Simulation summary

We ran LAK on r²SCAN geometries on an O atom (bonded to 1 In, 1 Ga and 1 Zn; 3.92 Å from the defect) at an O vacancy (charge 0; the missing O was bonded to 2 In and 2 Zn; nearest metals Zn at 1.5 Å, Zn at 1.9 Å, In at 1.9 Å, In at 2.4 Å and Ga at 3.5 Å) in amorphous InGaZnO4 (cooled at 270 K/ps) (remark: such values missed their lab check; a learned potential made the glass; the sign means little, as η is near 1) and found that its electric quadrupole coupling constant C_Q of the O-17 nucleus is -4.77 MHz.